At the r²SCAN+rVV10 level, MnZrSe4 (space group C2/m) (at 300 K) shows a median heat-carrier speed in the least thermally conductive direction of 1.2 km/s and a median lifetime of phonons carrying heat along the worst-conducting direction of 40 ps.